{"compound": "epsilon-FeSi (001)", "space_group": "P2_13", "system": "4.5 Å film", "method": "PBEsol", "remark": "doubtful: it includes the strain energy of another functional's geometry", "surface energy per unit area [J/m^2]": 2.34}
{"compound": "trigonal indium aluminum phosphide In2AlP3 (11-20)", "space_group": "P3m1", "system": "6.2 Å film", "method": "PBE", "average nearest-neighbor distance ⟨dNN⟩ [Å]": 2.453, "z_max − z_min of the slab's atomic positions [Å]": 4.704, "minimum interatomic distance [Å]": 2.335}
{"compound": "hexagonal indium telluride InTe", "space_group": "P6_3/mmc", "system": "sheet, 3 layers", "method": "HSE06@PBE", "E_vac − E_VBM [eV]": 5.12}
{"compound": "rhombohedral scandium indium oxide ScIn3O6", "space_group": "R3", "method": "PBEsol", "arithmetic mean of the Voigt and Reuss shear moduli [GPa]": 66.44, "Young's modulus E in the Hill approximation [GPa]": 176.5, "elastic modulus C11 [GPa]": 287.3, "elastic modulus C12 [GPa]": 152.1, "elastic modulus C13 [GPa]": 116.9, "elastic modulus C33 [GPa]": 219.1}
{"compound": "Sn4GeSeTe4", "space_group": "Cm", "method": "LAK", "calculated gap between the highest occupied and lowest unoccupied levels [eV]": 0.087}
{"compound": "trigonal MoSeTe", "space_group": "P-3m1", "system": "sheet, 3 layers", "method": "LDA", "orientationally averaged effective hole mass (harmonic average) [m_0]": 0.798}
{"compound": "trigonal ordered PtS0.5Se1.5", "space_group": "P3m1", "system": "I substitutional on Se (site 3 of 3), 16.7% I", "method": "LDA", "density of states within about 0.4 eV of the Fermi energy [states/eV per atom]": 0.360}
{"compound": "tetragonal BrO2PbSb (100)", "space_group": "I4mm", "system": "7.9 Å film", "method": "RPBE", "surface energy per unit area [J/m^2]": 0.24}
{"compound": "In-Bi compound InBi", "system": "(100) film, about 12 Å thick, with P for the outermost Bi", "method": "PBE", "remark": "doubtful", "density of states within about 0.2 eV of the Fermi energy [states/eV per atom]": 0.271}
{"compound": "monoclinic Br4Cl4HfZr", "space_group": "P2", "method": "PBE+D3(BJ)", "enthalpy of mixing ΔH_mix from the P2 end members HfZrCl8 and HfZrBr8 [meV per atom]": 0.301}
{"compound": "BNbO4", "space_group": "I41/amd", "system": "(110) surface, 8.9 Å film", "method": "PBE", "average nearest-neighbor distance ⟨dNN⟩ [Å]": 1.577, "z_max − z_min of the slab's atomic positions [Å]": 8.429, "minimum interatomic distance [Å]": 1.463}
{"compound": "orthorhombic Au-Bi compound Au3Bi (100)", "space_group": "Pmmn", "system": "9.1 Å film", "method": "PBE", "work function Φ [eV]": 4.61}
{"compound": "hexagonal molybdenum indium telluride Mo3InTe3 (0001)", "space_group": "P6_3/m", "system": "6.8 Å film", "experiment": "bulk Mo3InTe3 (P63/m): band gap 0 eV (a metal, no gap)", "method": "LDA", "calculated band gap [eV]": 0.00}
{"compound": "monoclinic CoGeNiSi", "space_group": "P2_1", "method": "PBE", "density of states within about 0.2 eV of the Fermi energy [states/eV per atom]": 0.447}
{"compound": "nickel phosphide NiP2", "system": "(001) film, about 14 Å thick, with Se for the outermost P", "method": "PBEsol", "density of states within about 0.2 eV of the Fermi energy [states/eV per atom]": 0.345}
{"compound": "tetragonal cadmium arsenide CdAs2", "space_group": "I4_122", "experiment": "a = 7.954, c = 4.678 Å (tetragonal, 300 K), density 5.86 g/cm³ (293 K)", "method": "PBEsol", "cell length a [Å]": 7.950, "length of lattice vector c [Å]": 4.665, "density ρ [g/cm3]": 5.908, "average nearest-neighbor distance ⟨dNN⟩ [Å]": 2.528, "mean interatomic distance between cadmium and its 4 nearest neighbouring atoms [Å]": 2.689}
{"compound": "GeSiO4", "space_group": "P21/c", "method": "PBEsol", "calculated band gap [eV]": 2.98}
{"compound": "rhombohedral Cl2CsI (11-20)", "space_group": "R-3m", "system": "15.0 Å film", "method": "PBE+D3", "E_vac − E_VBM [eV]": 5.64}
{"compound": "Si2CN4", "space_group": "Aea2", "system": "(100) surface, 5.5 Å film", "method": "LDA", "CBM depth below vacuum [eV]": 3.24}
{"compound": "monoclinic Ir-Rh-Pd compound IrRhPd2 (010)", "space_group": "C2/m", "system": "8.1 Å film", "method": "PET-OMAD-S (machine-learned potential)", "surface energy per unit area [J/m^2]": 2.29}
{"compound": "PdNi", "space_group": "C2/m", "system": "(001) surface, 17.3 Å film", "method": "LDA", "density of states within about 0.2 eV of the Fermi energy [states/eV per atom]": 1.620, "spin polarization around the Fermi energy [%]": -76.14, "largest single-site spin moment (m_max) [μB]": 0.814}
{"compound": "trigonal C4Si3V", "space_group": "P3m1", "system": "B substitutional on C (site 4 of 4), 1 in 16", "method": "PBE", "substitution energy [eV]": 1.65}
{"compound": "MnP-type PdSi (010)", "space_group": "Pnma", "system": "13.8 Å film", "method": "PBE", "density of states within about 0.2 eV of the Fermi energy [states/eV per atom]": 0.343}
{"compound": "hexagonal indium gallium aluminum oxide In2GaAlO6", "space_group": "P-6m2", "system": "neutral vacancy on the O sublattice (next to 1 Ga and 3 In), 30-atom cell", "method": "PBEsol", "average outward displacement of the defect's nearest neighbors [Å]": -0.032, "largest host-atom relaxation distance [Å]": 0.154}